GGA-PBEsol gives LaY3Sn4 [Cm] a polycrystalline longitudinal elastic wave velocity v_l of 4.184 km s⁻¹, a speed of sound (shear waves, polycrystal) of 2.300 km s⁻¹ and a Debye characteristic temperature from elastic data of 252.2 K.
HSE06 predicts that a neutral P vacancy (3-fold site) in TaRhP [P31m] (27-atom cell, from the pure elements) (remark: doubtful: it includes the strain energy of another functional's geometry) has an E_form of 4.15 eV.
PBEsol+DMFT predicts that the (010) facet of ZrMnGe [Pnma] (3.7 Å thin film) has a largest screened d-shell local moment in the paramagnetic phase of 3.364 Bohr magnetons and a largest instantaneous d-shell magnetic moment of 3.547 Bohr magnetons.
r²SCAN gives the (100) facet of BaCu2P2 [P4/nmm] (6.3 Å thin film) a work function φ of 3.74 eV.